{"compound": "La7BiP3S3", "space_group": "R3, no. 146", "method": "DFT-r2SCAN", "net magnetic moment [μB per atom]": 0.0}
{"compound": "ScHfCu", "space_group": "I4mm, no. 107", "method": "DFT-r2SCAN", "net magnetic moment [μB per atom]": 0.2}
{"compound": "CaTi2O4", "space_group": "Cmcm, no. 63", "method": "r²SCAN+U", "net magnetic moment [μB per atom]": 0.0}
{"compound": "K2Ag2ThSe4", "space_group": "C2/m, no. 12", "method": "r²SCAN+rVV10", "net magnetic moment [μB per atom]": 0.0}